Zr(NMe2)4 adsorbed on amorphous HfO2 with 6.7 OH per nm², coverage 0.84 per nm², intact by RPBE-D3//r²SCAN+rVV10 (remark: not checked against measurements; one small patch, and a learned potential made the glass; at best metastable, as a reacted form is lower in r2SCAN+rVV10; a bond of the surface opens) => adsorption energy, negative when adsorption is favourable -1.86 eV
tricarbonyl(1,3-cyclohexadiene)ruthenium adsorbed on amorphous SiO2 with 4.1 F per nm², coverage 0.69 per nm², intact by RPBE-D3//r²SCAN+rVV10 (remark: not checked against measurements; one small patch, and a learned potential made the glass; the surface is metastable, as it has a lower form) => adsorption energy, negative when adsorption is favourable -0.69 eV
SiH3(NMe2) adsorbed on Si(100)-(2×1), with one OH and one H on each dimer, and every OH on the same side of the row, coverage 0.85 per nm², intact by CCSD(T)-corrected RPA+rSE//r²SCAN+rVV10 (remark: not checked against measurements) => adsorption energy, negative when adsorption is favourable -0.58 eV
Br2 adsorbed on bare α-Al2O3(0001), coverage 0.73 per nm², intact by RPBE-D3//r²SCAN+rVV10 (remark: not checked against measurements) => adsorption energy, negative when adsorption is favourable -0.72 eV
CH2F2 on Ru(0001) with one hcp-hollow O per four surface Ru atoms in a (2×2) arrangement, coverage 0.99 per nm², intact by vdW-DF2 (remark: not checked against measurements) => adsorption energy, negative when adsorption is favourable -0.34 eV
PF3 adsorbed on the Mo(110) surface by optB88-vdW//rev-vdW-DF2 (remark: the same calculation in rev-vdW-DF2 missed its lab check) => surface binding energy of the adsorbate, E_b (negative if bound) -1.53 eV, formation energy w.r.t. HF(g) + PH3(g) + H2(g) -3.07 eV
SiMe3(NMe2) adsorbed on β-Si3N4(0001) with 6.0 NH2 and 6.0 NH per nm², coverage 0.67 per nm², intact by RPA+rSE@PBEsol//r²SCAN+rVV10 (remark: not checked against measurements) => adsorption energy, negative when adsorption is favourable -0.49 eV
Hf(OEt)4 adsorbed on bare TiN(100), coverage 0.56 per nm², intact by vdW-DF2 (remark: the same calculation in r2SCAN+rVV10 missed its lab check; counts from the monomer, though the vapour can be largely dimers) => adsorption energy, negative when adsorption is favourable -3.00 eV